Simulation summary

ωB97X-D3(BJ) run on gaseous Ru(PMe3), name: (trimethylphosphine)ruthenium finished: Ru-P distance = 2.162 Å